Calculated properties

| formula | symmetry | theory | mean density of states in a window of roughly ±0.2 eV centred on EF [states/eV per atom] |
|---|---|---|---|
| Zr3Ir2Cu | Cmmm | LAK | 0.530 |